First-principles data

With DFT (r2SCAN), we obtain for orthorhombic Ag₂CdS₄Sn (Pmn2₁) a formation energy per atom of -0.46 eV atom⁻¹. In experiments on Ag2CdS4Sn (phase not stated), the formation enthalpy is -383.3 kJ/mol, or -0.4966 eV/atom (298 K).
Calculations on orthorhombic GeTe₃Zr (Pnma) with r2SCAN+D4 yield a formation energy per atom of -0.63 eV atom⁻¹.
Calculations on hexagonal O₈Pb₃Sr₂ (P6₃mc) with DFT (r2SCAN) yield a formation energy per atom of -1.64 eV atom⁻¹.
Calculations on orthorhombic AgGa₆Zn₆ (Immm) with DFT (r2SCAN) yield a formation energy per atom of 0.11 eV atom⁻¹.
Calculations on Co2AlO4 (Imma) with DFT (r2SCAN) yield a formation energy per atom of -2.04 eV atom⁻¹.
Calculations on wurtz-stannite CdLi₂S₄Sn with r2SCAN+rVV10 yield a formation energy per atom of -1.01 eV atom⁻¹.
With r2SCAN+U, we obtain for Cu2Zn3(AsO4)4 (P1) a formation energy per atom of -1.28 eV atom⁻¹.
Calculations on monoclinic Al₂Si₃Sr₂ (C2/m) with DFT (r2SCAN) yield a formation energy per atom of -0.37 eV atom⁻¹.
With hybrid DFT (HSE06), we obtain for monoclinic Dy₂O₁₁Te₄ (C2/c) a formation energy per atom of -1.85 eV atom⁻¹.
With r2SCAN+U+rVV10, we obtain for ScTe2 (Pnma) a formation energy per atom of -1.10 eV atom⁻¹.
With DFT (r2SCAN), we obtain for Hf2NbC3 (P-3m1) a formation energy per atom of -0.96 eV atom⁻¹.
With r2SCAN+rVV10, we obtain for cubic antiperovskite BiNSr₃ a formation energy per atom of -1.11 eV atom⁻¹.
Calculations on orthorhombic ordered As₂Se₁.₅S₁.₅ (Pmc2₁) with HSE06+D3 yield a formation energy per atom of -0.10 eV atom⁻¹.
Calculations on Cu2HgGeSeS3 (Cm) with hybrid DFT (HSE06) yield a formation energy per atom of -0.39 eV atom⁻¹.
Calculations on MnN (F-43m) with DFT (r2SCAN) yield a formation energy per atom of -0.44 eV atom⁻¹.
Calculations on rhombohedral MnO₃Zr (R3c) with r2SCANh yield a formation energy per atom of -3.04 eV atom⁻¹.